We ran DFT (PBEsol) on KLaZr$_{2}$O$_{6}$ [I$\bar{4}$2m] (+4.5% (100) biaxial strain) and found that its lattice constant c is 8.768 Å, its crystal density is 5.287 g/cc, its mean nearest-neighbor separation is 2.211 Å, its distance from oxygen to the closest atom in its first coordination shell is 2.087 Å, its d$_{max}$ from O to its first coordination shell is 2.228 Å and its perpendicular strain ε$_{⊥}$ along the (100) normal is -4.046 %.
When Li$_{2}$PdIn [F$\bar{4}$3m] is calculated with r2SCAN meta-GGA, the formation energy per atom is -0.5 eV/atom.